| formula | space group | functional | remark | result |
|---|---|---|---|---|
| CuAs7PS7Cl | P21/c | r²SCAN+rVV10 | - | calculated Eg (direct) 2.05 eV |
| PuUCl6 | R-3, #148 | HSE06 hybrid DFT | - | calculated Eg (direct) 1.70 eV |
| LiAmS2 | R-3m | HSE06 hybrid DFT | - | calculated Eg (direct) 1.96 eV |
| Pu3NpK3Te8 | R-3m, #166 | HSE06 hybrid DFT | - | calculated Eg (direct) 1.74 eV |
| VPu2K2S6 | C2/m, #12 | HSE06 hybrid DFT | - | calculated Eg (direct) 0.54 eV |
| YEr2Cs3S6 | C2/m, #12 | HSE06 hybrid DFT | 4f levels left out | calculated Eg (direct) 3.38 eV |
| Np3AgTl2O12 | R-3m, #166 | HSE06 hybrid DFT | - | calculated Eg (direct) 2.28 eV; calculated band gap in the presence of spin-orbit coupling 1.98 eV; calculated smallest direct gap including spin–orbit coupling (SOC) 1.98 eV |
| Na3SbSe3 | P2_13, #198 | HSE06 hybrid DFT | - | calculated Eg (direct) 2.79 eV; calculated band gap in the presence of spin-orbit coupling 2.61 eV; calculated smallest direct gap including spin–orbit coupling (SOC) 2.67 eV |
| C10H14NO5P | P2_1, #4 | HSE06 hybrid DFT | - | calculated Eg (direct) 5.05 eV; calculated band gap in the presence of spin-orbit coupling 4.63 eV |
| Fr2LiAcCl6 | Fm-3m | HSE06 hybrid DFT | - | calculated Eg (direct) 6.39 eV; calculated band gap in the presence of spin-orbit coupling 6.37 eV; calculated smallest direct gap including spin–orbit coupling (SOC) 6.37 eV |
| BaGdFe2O5 | Pmma | HSE06 hybrid DFT | - | calculated Eg (direct) 1.95 eV |
| AlIn2F5 | P4/mmm, #123 | r2SCAN meta-GGA | - | calculated Eg (direct) 3.10 eV |
| Sn2Cs2Se3 | P-1, #2 | r²SCAN+rVV10 | - | calculated Eg (direct) 1.56 eV; calculated band gap in the presence of spin-orbit coupling 1.46 eV |
| Ba4As2O | I4mm, #107 | HSE06 hybrid DFT | - | calculated Eg (direct) 1.23 eV; calculated band gap in the presence of spin-orbit coupling 1.14 eV |
| alpha-cesium fluorosulfinate | Pnma, #62 | HSE06 hybrid DFT | - | calculated Eg (direct) 6.20 eV; calculated band gap in the presence of spin-orbit coupling 6.18 eV |
| Pm2Be2GeO7 | P-421m | HSE06 hybrid DFT | 4f levels left out | calculated Eg (direct) 6.28 eV |
| AgCrP2O8 | P-1, #2 | HSE06 hybrid DFT | - | calculated Eg (direct) 1.76 eV |
| RuCu2KBr8 | P-1, #2 | HSE06 hybrid DFT | - | calculated Eg (direct) 0.84 eV |
| ScCs3Sb2 | Ibam, #72 | r²SCAN+rVV10 | - | calculated Eg (direct) 0.99 eV; calculated band gap in the presence of spin-orbit coupling 0.97 eV |
| Mn5As3O12Cl | P6_3/m, #176 | r²SCAN+U | - | calculated Eg (direct) 2.54 eV |
| CoNi3F8 | C222, #21 | HSE06 hybrid DFT | - | calculated Eg (direct) 5.01 eV |
| SbNS | P2_1/c, #14 | HSE06 hybrid DFT | - | calculated Eg (direct) 2.34 eV; calculated band gap in the presence of spin-orbit coupling 1.82 eV; calculated smallest direct gap including spin–orbit coupling (SOC) 2.29 eV |
| CaSHI | P6_3mc, #186 | HSE06 hybrid DFT | - | calculated Eg (direct) 5.10 eV; calculated band gap in the presence of spin-orbit coupling 4.45 eV; calculated smallest direct gap including spin–orbit coupling (SOC) 4.93 eV |
| C18H14F4N2O2 | P-1, #2 | r²SCAN+rVV10 | - | calculated Eg (direct) 2.92 eV |